First-principles data

crystal	case	method	remark	result
CH3N(CH3)CH2CN(CH3)CH3* → CH3N(CH3)CCH2* + N(CH3)2* on Al/Ni-terminated NiAl(110)	-	optB88-vdW//rev-vdW-DF2	not checked against measurements	ΔE_r (each adsorbed species calculated separately) -0.10 eV
the reaction cyclo[CH2CH2CH2CH2CH]* → cyclo[CH2CH2CH2CHCH]* + H* on Si-terminated TaSi2(10-12)	-	r2SCAN+rVV10//rev-vdW-DF2	not checked against measurements	ΔE_r (each adsorbed species calculated separately) 0.18 eV
elementary step NbBr* + H* → Nb* + HBr* on NbSi2(10-12) with Si termination	-	r2SCAN+rVV10//rev-vdW-DF2	this method puts whole depositions too far uphill; the surface itself rearranges	ΔE_r (each adsorbed species calculated separately) 2.49 eV
reaction Al(N(CH3)2)I2* → AlI2* + N(CH3)2* on Al-terminated θ-CuAl2(001)	-	r2SCAN+rVV10//rev-vdW-DF2	this method puts whole depositions too far uphill	ΔE_r (each adsorbed species calculated separately) 0.28 eV
amorphous TiO2 with 4.1 OH per nm²	reaction O-H* + MoCl5 → O-MoCl4* + HCl at a full inhibitor layer of butanethiol (bound by BuSH + OH* → C4H9S* + H2O; 2.7 per nm²), less one molecule per cell,, 1.46 nm² cell	HSE06-D3(BJ)//r2SCAN+rVV10	not checked against measurements; one patch of a glass that a learned potential made; other bonds change too; the separated products may be too high	energy of the separated products relative to the separated reactants -1.51 eV
CHOH* → COH* + H* on Ir(211)	-	r2SCAN+rVV10//rev-vdW-DF2	not checked against measurements	ΔE_r (each adsorbed species calculated separately) -0.68 eV
conversion of adsorbed CH2CHCH2 and adsorbed oxygen into adsorbed CH2CCH2 and adsorbed OH on Mo(321)	-	RPBE//rev-vdW-DF2	not checked against measurements	ΔE_r (each adsorbed species calculated separately) 0.91 eV
the reaction SiH3OC(CH3)(CHC(CH3)(O))* → SiH2OC(CH3)(CHC(CH3)(O))* + H* on Pt(111)	-	r2SCAN+rVV10//rev-vdW-DF2	not checked against measurements; a lower, chelated state may have been missed	ΔE_r (each adsorbed species calculated separately) -2.20 eV